Computed values

## N solutes at the symmetric Σ3 (111)[1-10] tilt boundary in bcc W, interstitially segregated, 2.87 solute atoms per square nanometre
LAK + Landauer transport results
remark: the same calculation in r2SCAN missed its lab check on pure metals' clean boundaries; the functionals differ widely on the added resistance; may not be converged
ΔRA relative to the clean boundary: -0.2 fΩ m²
RA product: 1.47 fΩ m²
average electron reflection coefficient: 52.0 %
specific Landauer conductance (per unit area): 0.3534 ×10¹⁵ S/m²